Simulation summary

1. TlCaBiCl<sub>6</sub> [P-31c]: r2SCAN+rVV10 EFG tensor eigenvalue V<sub>zz</sub> for Tl 0.89 ×10²¹ V/m², electric field gradient asymmetry η at the thallium nucleus 0.00, EFG tensor eigenvalue V<sub>zz</sub> for Ca 0.33 ×10²¹ V/m², electric field gradient asymmetry η at the calcium nucleus 0.00, absolute value of the nuclear quadrupole coupling constant of calcium 0.323 MHz, highest NQR transition frequency for Ca 0.069 MHz